Calculated properties

hydroxylated (0001) surface of α-Al2O3 at a bridging OH coverage of 15.3 nm⁻², band of the symmetric Si-C stretch of CH3 bonded to Si (one mode per cell) at the reacting site after the step O-H* + SiMe3Cl → O-SiMe3* + HCl, supercell cross-section 1.4 nm²
functional: PBEsol
remark: not checked against measurements; the product may have lower forms; less sure, as it couples to atoms that were held; rough, from few k-points
infrared band strength per cell, summed over the two in-plane axes: 36 km/mol

MoP (P-6m2), free-standing 3.02 nm thick (0001) film, 19 atomic layers, both faces Mo-terminated, with 5.5 H atoms/nm² adsorbed in an ordered layer on the top face, 300 K, current along [11-20]
functional: r2SCAN
remark: not checked against measurements
conductance per unit width in the ballistic limit (Fermi energy shifted by -0.2 eV): 20.1 G₀/nm
conductance per unit width in the ballistic limit (Fermi energy shifted by -0.1 eV): 20.4 G₀/nm
conductance per unit width in the ballistic limit (Fermi energy shifted by +0.1 eV): 19.3 G₀/nm
conductance per unit width in the ballistic limit (Fermi energy shifted by +0.2 eV): 18.7 G₀/nm